Simulation summary

At the PET-MAD-S 1.6 (machine-learned potential) level, CuAu-I-type Ga<sub>2</sub>SbAs (+3.38% shear deformation between [110] and [001]) shows a lowest optical phonon frequency at Γ (imaginary shown as negative) of 71.96 cm-1. At the DFT-r2SCAN level, HfAg [P4/nmm] shows a lowest optical phonon frequency at Γ (imaginary shown as negative) of 119.1 cm-1. At the DFT-PBE level, monoclinic nickel diphosphide shows a lowest optical phonon frequency at Γ (imaginary shown as negative) of 107.2 cm-1. According to DFT-PBEsol, WSiC<sub>2</sub> [P3m1] has a lowest optical phonon frequency at Γ (imaginary shown as negative) of 54.26 cm-1. At the DFT-PBE level, SrPbCl<sub>4</sub> [R-3m] (uniaxial strain ∥ [11-20]: +3%) shows a lowest optical phonon frequency at Γ (imaginary shown as negative) of 28.99 cm-1, an average ε<sub>∞</sub> of 3.658 and a directionally averaged long-wavelength refractive index of 1.913. According to DFT-PBEsol, InScN<sub>2</sub> [P3m1] (+2% [1-100] uniaxial strain, lateral dimensions fixed) has a lowest optical phonon frequency at Γ (imaginary shown as negative) of 123.0 cm-1 and an average ε<sub>∞</sub> of 7.065. According to revPBE, Mg<sub>2</sub>PdZn [P4/mmm] (+1% [001] uniaxial strain, lateral dimensions fixed) has a lowest optical phonon frequency at Γ (imaginary shown as negative) of 100.8 cm-1. At the PET-OMat-S (machine-learned potential) level, Mo<sub>3</sub>Cr<sub>3</sub>Sn<sub>2</sub> [R32] shows a lowest optical phonon frequency at Γ (imaginary shown as negative) of 81.79 cm-1. At the CHGNet 0.3.0 (machine-learned potential) level, zinc(II) oxide (uniaxial strain ∥ [0001]: +2.4%) shows a lowest optical phonon frequency at Γ (imaginary shown as negative) of 87.72 cm-1. At the DFT (LDA) level, 3R-tungsten disulphide (at p = 0.5 GPa) shows a lowest optical phonon frequency at Γ (imaginary shown as negative) of 301.5 cm-1. At the GFN1-xTB (tight binding) level, WMoS<sub>2</sub>Se<sub>2</sub> [P3m1] (biaxially strained by -2% in the (0001) plane) shows a lowest optical phonon frequency at Γ (imaginary shown as negative) of 15.46 cm-1. At the MACE-MPA-0 (machine-learned potential) level, Au<sub>4</sub>Ag<sub>5</sub>Sn<sub>3</sub> [P3m1] shows a lowest optical phonon frequency at Γ (imaginary shown as negative) of 12.04 cm-1. According to DFT-PBEsol, Ag<sub>4</sub>In [P-6m2] has a lowest optical phonon frequency at Γ (imaginary shown as negative) of 24.91 cm-1. According to EAM (force field), TaW5Mo2 [Pm] has a lowest optical phonon frequency at Γ (imaginary shown as negative) of 81.81 cm-1. According to rigid-ion Morse (force field), Ba<sub>2</sub>CaTi<sub>3</sub>O<sub>9</sub> [Cmmm] has a lowest optical phonon frequency at Γ (imaginary shown as negative) of 82.32 cm-1. At the DFT-PBEsol level, GeSi<sub>3</sub> [R3m] (biaxially strained by -2.4% in the (0001) plane) shows a lowest optical phonon frequency at Γ (imaginary shown as negative) of 87.50 cm-1. According to WC, cubic LAO has a lowest optical phonon frequency at Γ (imaginary shown as negative) of 157.3 cm-1. According to DFT-PBE, CdZn3S2Se2 [P3m1] (-2.4% biaxial strain in the (0001) plane) has a lowest optical phonon frequency at Γ (imaginary shown as negative) of 32.49 cm-1. According to SevenNet-l3i5 (machine-learned potential), WMoO6 [I4/mmm] has a lowest optical phonon frequency at Γ (imaginary shown as negative) of -228.8 cm-1. At the DFT-r2SCAN level, KCuH<sub>3</sub> [I4/mcm] (+2.4% [110] uniaxial strain, lateral dimensions fixed) (remark: doubtful: the cells may differ in a second way, such as a distortion that only some of them made, so their differences needn't come from the stated change) shows a lowest optical phonon frequency at Γ (imaginary shown as negative) of 86.55 cm-1. According to MACE-MPA-0 (machine-learned potential), Pd<sub>3</sub>Ag<sub>3</sub>Sn<sub>2</sub> [Pmm2] has a lowest optical phonon frequency at Γ (imaginary shown as negative) of 55.02 cm-1. At the DFT-PBEsol level, Ga<sub>2</sub>PAs [R3m] shows a lowest optical phonon frequency at Γ (imaginary shown as negative) of 52.40 cm-1. At the PET-OMat-S (machine-learned potential) level, niccolite (nickel arsenide) (at p = 5 GPa) shows a lowest optical phonon frequency at Γ (imaginary shown as negative) of 136.8 cm-1. According to MACE-MPA-0 (machine-learned potential), MoVP<sub>2</sub> [Imm2] has a lowest optical phonon frequency at Γ (imaginary shown as negative) of 167.4 cm-1.